Simulation summary

Task: estimate the a dielectric-dependent hybrid+SOC result for the junction between LaScO₃ and BaTiO₃ grown on LaScO₃(001) (remark: this method failed a lab check: barrier for electrons).
Answer: conduction band offset Ec(second layer) − Ec(first layer) -2.723 eV

Q: What does HSE06+SOC give for GaN/Al0.1875Ga0.8125N on GaN(10−10)?
A: The conduction band offset Ec(second layer) − Ec(first layer) is 0.183 eV, the calculated energy gap of the first layer is 3.222 eV and the calculated energy gap of the second layer is 3.503 eV.

Task: estimate the HSE06+SOC result for Si0.625Ge0.34375Sn0.03125/Si0.1875Ge0.8125 on Ge(001).
Answer: conduction band offset Ec(second layer) − Ec(first layer) 0.392 eV, valence band offset Ev(first layer) − Ev(second layer) -0.216 eV, calculated energy gap of the first layer 0.649 eV and calculated energy gap of the second layer 0.824 eV

Task: estimate the HSE06+SOC result for the junction between CdSSe (81.25% Se) and InPSb (12.5% Sb) grown on InP₀.₈₇₅Sb₀.₁₂₅(110) (remark: this method failed a lab check: barrier for electrons).
Answer: conduction band offset Ec(second layer) − Ec(first layer) 0.121 eV

Task: estimate the a dielectric-dependent hybrid+SOC result for the junction between La₀.₅Y₀.₅Al₀.₂₅Sc₀.₇₅O₃ and KTa₀.₇₅Nb₀.₂₅O₃ grown on KTa₀.₇₅Nb₀.₂₅O₃(001) (remark: this method failed a lab check: barrier for electrons).
Answer: conduction band offset Ec(second layer) − Ec(first layer) -2.897 eV

Task: estimate the a dielectric-dependent hybrid+SOC result for the junction between LaScO₃ and KTaO₃ grown on KTaO₃(001) (remark: this method failed a lab check: barrier for electrons).
Answer: conduction band offset Ec(second layer) − Ec(first layer) -2.553 eV

Task: estimate the HSE06+SOC result for Al0.8125Ga0.1875P/Al0.5Ga0.5As0.125P0.875 on Al0.5Ga0.5P(110).
Answer: conduction band offset Ec(second layer) − Ec(first layer) 0.176 eV, valence band offset Ev(first layer) − Ev(second layer) -0.307 eV, calculated energy gap of the first layer 2.226 eV and calculated energy gap of the second layer 2.095 eV

Q: What does a dielectric-dependent hybrid+SOC give for the junction between PbTiO₃ and Ba₀.₅Sr₀.₅Sn₀.₂₅Ti₀.₇₅O₃ grown on Ba₀.₅Sr₀.₅Sn₀.₂₅Ti₀.₇₅O₃(001) (remark: this method failed a lab check: barrier for electrons)?
A: The conduction band offset Ec(second layer) − Ec(first layer) is 0.127 eV.

Q: What does HSE06+SOC give for the junction between GaAs and In₀.₃₇₅Al₀.₆₂₅As₀.₇₅P₀.₂₅ grown on Al₀.₉₃₇₅Ga₀.₀₆₂₅As(110)?
A: The conduction band offset Ec(second layer) − Ec(first layer) is 0.138 eV, the valence band offset Ev(first layer) − Ev(second layer) is 0.300 eV, the calculated energy gap of the first layer is 1.266 eV and the calculated energy gap of the second layer is 1.705 eV.

Q: What does HSE06+SOC give for the junction between InAs and In₀.₁₂₅Ga₀.₈₇₅As₀.₁₂₅Sb₀.₈₇₅ grown on InAs(110)?
A: The conduction band offset Ec(second layer) − Ec(first layer) is 0.720 eV, the valence band offset Ev(first layer) − Ev(second layer) is -0.589 eV, the calculated energy gap of the first layer is 0.300 eV and the calculated energy gap of the second layer is 0.430 eV.

Task: estimate the HSE06+SOC result for the junction between GeSn (6.25% Sn) and ZnSe grown on Ge(110) (remark: this method failed a lab check: barrier for electrons).
Answer: conduction band offset Ec(second layer) − Ec(first layer) 0.140 eV

Q: What does HSE06+SOC give for the junction between SiGe (31.25% Ge) and SiGe (59.375% Ge) grown on Si(001)?
A: The conduction band offset Ec(second layer) − Ec(first layer) is 0.110 eV, the valence band offset Ev(first layer) − Ev(second layer) is -0.293 eV, the calculated energy gap of the first layer is 0.896 eV and the calculated energy gap of the second layer is 0.713 eV.